DFT results

Crystal; System; Method; Remark; Result
β-Si3N4(0001) with 6.0 NH2 and 6.0 NH per nm²; "N atom (in ClH7HfN3Si; bonded to 2 H and Hf; accepting an H bond from N) of the adsorbed product of the step Hf-N-H* + SiH2Cl2 → Hf-N-SiH2Cl* + HCl (earlier: HfCl4 binds at N-H and loses Cl as HCl, then NH3 replaces the grafted group's Cl with NH2, releasing HCl (three times)), coverage 0.67 per nm²"; HSE06 ΔSCF on r2SCAN+rVV10 geometries; "its lab check passed, but had no case like this; the product may have lower forms"; "core-level N 1s binding energy (from the vacuum level of the adsorbate-free surface, calibrated to one measured line) 401.25 eV; core-level N 1s binding-energy shift (relative to the substrate's own line) 0.81 eV"
amorphous SiO2 with 4.1 OH per nm²; "N atom (in C5H15N2Si; bonded to 2 C and Si; accepting an H bond from O) of the adsorbed product of the step O-H* + SiMe2(NMe2)2 → O-SiMe(NMe2)2* + CH4, coverage 0.69 per nm²"; PBEsol ΔSCF on r2SCAN+rVV10 geometries; "its lab check passed, but had no case like this; one small patch, and a learned potential made the glass; the surface is metastable, as it has a lower form; the product may have lower forms"; core-level N 1s binding energy (from the vacuum level of the adsorbate-free surface, calibrated to one measured line) 404.55 eV